Simulation summary

first transition state in the aqueous cleavage of the Al-N bond of Al(NH2)2(NH3)-NHAl(NH2)2(NH3) (a cluster model of AlN) by H2O2 (keeping its O-O bond), 3 further explicit waters, etchant at 1 mol/L, a path on which the metal first binds the new group; at this point: Al-O forms
functional: ωB97M-V/SMD//B3LYP-D4
Wiberg bond index of the Al–N bond to the leaving group: 0.45
IAO partial charge of the central Al: 1.39 e
partial charge on the leaving nitrogen from intrinsic atomic orbital analysis: -1.00 e
WBI of the forming Al–O bond: 0.10